orthorhombic LiAgB<sub>2</sub>C<sub>2</sub> (Imm2, #44); PBE (remark: doubtful: it includes the strain energy of another functional's geometry); formation enthalpy 0.0 eV per atom
orthorhombic WO<sub>3</sub> (tungstia) (Cmcm, #63); PBEsol; formation enthalpy -2.2 eV per atom [experimental value: WO3 (monoclinic, P21/c): formation enthalpy -842.7 kJ/mol (298 K)]